Simulation summary

crystal  space group  system  method  result
GePbC  P-3m1  -  DFT (LDA)  electronic density of states near the Fermi level (within about 0.2 eV) 0.167 states/eV per atom
Co₄Pd (10-11)  P-3m1, no. 164  slab thickness = 8.8 Å  DFT (r2SCAN)  electronic density of states near the Fermi level (within about 0.2 eV) 0.764 states/eV per atom; degree of spin polarisation around EF -65.02 %; maximum local spin moment 2.116 μB